First-principles data

Task: estimate the r2SCAN on r2SCAN+rVV10 geometries result for the adsorbed product of the step O-H* + O-Hf(C5H5)(NMe2)2* → (O)2Hf(C5H5)(NMe2)* + HNMe2 (earlier: HfCp(NMe2)3 binds at O-H and loses NMe2 as HNMe2) on amorphous SiO2 with 4.1 OH groups/nm² (coverage 0.69 per nm²) (remark: one small patch, and a learned potential made the glass; the surface is metastable, as it has a lower form; the product may have lower forms).
Answer: adsorbate-induced vacuum level shift relative to the adsorbate-free surface -0.73 eV

Q: What does r2SCAN on r2SCAN+rVV10 geometries give for reacted SiH3(NEt2) (split into SiH3 (on Si) and C4H10N (on Si)) on bare Si(100) in the p(2×2) buckled-dimer reconstruction (coverage 0.85 per nm²) (remark: other products may be lower)?
A: The adsorbate-induced vacuum level shift relative to the adsorbate-free surface is -0.51 eV.

Task: estimate the r2SCAN on r2SCAN+rVV10 geometries result for intact adsorbed SiMe3(NMe2) on amorphous Al2O3 with 7.2 OH groups/nm² (coverage 0.90 per nm²) (remark: one small patch, and a learned potential made the glass; the surface is metastable, as it has a lower form).
Answer: adsorbate-induced vacuum level shift relative to the adsorbate-free surface -0.76 eV

Q: What does r2SCAN on r2SCAN+rVV10 geometries give for intact adsorbed AlHMe2 on β-Si3N4 (0001) facet functionalized with NH2 at 6.0/nm² and NH at 6.0/nm² (coverage 0.67 per nm²)?
A: The adsorbate-induced vacuum level shift relative to the adsorbate-free surface is 0.92 eV.

Task: estimate the r2SCAN on r2SCAN+rVV10 geometries result for reacted SiMe3(OMe) (split into C3H9Si (on O) and CH3O (on Hf)) on hydroxylated m-HfO2(-111) slab with 2.3 singly coordinated and 2.3 bridge-bonded OH groups per nm² of surface (coverage 0.76 per nm²) (remark: other products may be lower).
Answer: adsorbate-induced vacuum level shift relative to the adsorbate-free surface -0.54 eV

Task: estimate the r2SCAN on r2SCAN+rVV10 geometries result for intact adsorbed iPrOH on surface-hydroxylated anatase TiO2(001) (4.7 OH_t/nm²) (coverage 0.78 per nm²) (remark: the real surface's full reconstruction is left out).
Answer: adsorbate-induced vacuum level shift relative to the adsorbate-free surface -0.61 eV

Q: What does r2SCAN on r2SCAN+rVV10 geometries give for intact adsorbed InCp on amorphous InGaZnO4 with 6.9 OH groups/nm² (coverage 0.86 per nm²) (remark: one small patch, and a learned potential made the glass; the surface is metastable, as it has a lower form; partly dissociated, with a bond stretched by over 18%)?
A: The adsorbate-induced vacuum level shift relative to the adsorbate-free surface is -0.18 eV.